HSE predicts that As at a substitutional site next to Zn at a substitutional site (As(Si)–Zn(Si)) in silicon (charge +1, spin 1, about C3v symmetry, nucleus: Si with 4 Si at 2.33 to 2.36 Å, 3.86 Å from the atom with the most spin, mean of 3 alike) (remark: the ground state is unsure; probably depends on the cell's size; the isotropic part lacks core polarization) has a ²⁹Si isotropic hyperfine coupling constant of 3.04 MHz and an anisotropic ²⁹Si hyperfine constant b (A∥ = a + 2b) of -0.86 MHz.

DD-PBE0 on HSE06 geometries predicts that Fe incorporated on the Si sublattice (Fe(Si)) in sinoite (disilicon dinitride oxide) (charge 0, spin 2, about C1 symmetry, nucleus: Si with 1 O at 1.62 Å and 3 N at 1.72 to 1.73 Å, 3.14 Å from the atom with the most spin) (remark: the isotropic part lacks core polarization) has a ²⁹Si isotropic hyperfine coupling constant of -4.50 MHz and an anisotropic ²⁹Si hyperfine constant b (A∥ = a + 2b) of -0.72 MHz.